Computed values

Calculations on a silicon–fluorine defect pair (Si_Zr–F_i) in monoclinic ZrO2 (P2_1/c, No. 14) (in its lowest form at each charge) with DD-r²SCAN (remark: not checked against measurements) yield a relaxation volume (charge -1, Fermi level at the valence band top) of 18.1 Å³, a relaxation volume (charge -1, Fermi level at the conduction band bottom) of 17.7 Å³, a slope of the formation energy with tensile biaxial strain in the (001) plane (charge -1, Fermi level at the valence band top) of -133 meV/% and a slope of the formation energy with tensile strain under uniaxial stress along [100] (charge -1, Fermi level at the valence band top) of -139 meV/%.

Calculations on iron substituting for hafnium (Fe_Hf) in baddeleyite-type HfO2 (in its lowest form at each charge) with HSE06 hybrid DFT (remark: the spin is unsure; not checked against measurements) yield a relaxation volume (charge 0) of -2.9 Å³.

With r2SCAN meta-GGA, we obtain for Os on Al's site in wurtzite AlN (P63mc) (in its lowest form at each charge) (remark: not checked against measurements) a relaxation volume (charge +1, Fermi level at the valence band top) of 4.0 Å³, a relaxation volume (charge +1, Fermi level at the conduction band bottom) of 10.8 Å³, a slope of the formation energy with tensile biaxial strain in the (001) plane (charge +1, Fermi level at the valence band top) of -51 meV/% and a slope of the formation energy with tensile strain under uniaxial stress along [100] (charge +1, Fermi level at the valence band top) of -18 meV/%.

With r2SCAN meta-GGA, we obtain for interstitial H next to interstitial H in hexagonal La2O3 (P-3m1) (in its lowest form at each charge) (remark: not checked against measurements) a relaxation volume (charge +2, Fermi level at the valence band top) of 18.0 Å³, a relaxation volume (charge +2, Fermi level at the conduction band bottom) of 18.6 Å³, a slope of the formation energy with tensile biaxial strain in the (001) plane (charge +2, Fermi level at the valence band top) of -29 meV/%, a slope of the formation energy with tensile strain under uniaxial stress along [100] (charge +2, Fermi level at the valence band top, minimum over orientations) of -14 meV/% and a slope of the formation energy with tensile strain under uniaxial stress along [100] (charge +2, Fermi level at the valence band top, maximum over orientations) of 12 meV/%.